Q: What does HSE06 give for Sn4Se3Te [Pmmm]?
A: The calculated bandgap is 0.00 eV.

Task: estimate the HSE06 result for LaBiO2Se [P21/m].
Answer: calculated bandgap 3.10 eV

Q: What does r2SCAN+SOC give for LaIn2HgSi [I4mm]?
A: The calculated bandgap is 0.00 eV.

Task: estimate the BEEF-vdW result for Be3ZnS3Se [R3m].
Answer: calculated bandgap 1.78 eV

Q: What does LDA+SOC give for GaAlPSb [P-4m2] (under 1.5 GPa pressure) (remark: doubtful: the gap is so narrow that the bands may be crossed or inverted)?
A: The calculated bandgap is 0.13 eV.

Q: What does HSE06 give for CaTi2O4-type MgAl2O4 (uniaxial [100] strain of +2.25%, laterally clamped)?
A: The calculated bandgap is 6.86 eV.

Q: What does HSE06 give for half-Heusler YPdSb [F-43m] ((001) in-plane biaxial strain of -2.4%)?
A: The calculated bandgap is 0.35 eV.

Task: estimate the r2SCAN+D4 result for Bi2AsSe2 [C2/m].
Answer: calculated bandgap 0.28 eV

Q: What does B3LYP give for MgCdHgZnO4 [Cm]?
A: The calculated bandgap is 1.51 eV.

Task: estimate the HSE06 result for ZrAuGa [F-43m].
Answer: calculated bandgap 0.93 eV

Q: What does LDA give for Sr5Se4Te [Immm] (uniaxial [001] strain of +3.6%, laterally clamped)?
A: The calculated bandgap is 1.85 eV.

Task: estimate the vdW-DF-cx result for LiZn2AlS4 [I-42m].
Answer: calculated bandgap 3.04 eV

Q: What does HSE06 give for YMoGe [P4/nmm] (lattice fixed to that of YTaGe)?
A: The calculated bandgap is 0.00 eV.

Q: What does HSE12s+SOC give for Ru2AlNi [Pmm2]?
A: The calculated bandgap is 0.00 eV.

Task: estimate the HSE06 result for NiSe6Br2 [P-1].
Answer: calculated bandgap 1.80 eV

Q: What does HSE06 give for HgNi [Pm-3m]?
A: The calculated bandgap is 0.00 eV.